Simulation summary

crystal; space group; case; method; remark; ionization energy [eV]
ZrSiC2; P3m1; (11-20) surface, 8.2 Å film; HSE06; doubtful: the cells may differ in a second way, such as a distortion that only some of them made, so their differences needn't come from the stated change; 3.81